CsGaO4Ti (space group Pna21, No. 33); HSE06; calculated bandgap 6.0 eV
RhIrIn6 (space group Cmmm); r2SCAN; modulus of elasticity in shear 51 GPa; tensile modulus 129 GPa
fluorite-type cobalt disilicide; PBEsol; compression modulus 196 GPa [experiment: CoSi2 (Fm-3m): bulk modulus = 158 GPa (298 K, 660 Å film on Si(100), from fitted C11 and C12, Brillouin scattering)]
Na3GaAs2 (space group Ibam); the study of doping limits (r²SCAN, against HSE06's band edges); n-type doping limit below the conduction band minimum -0.01 eV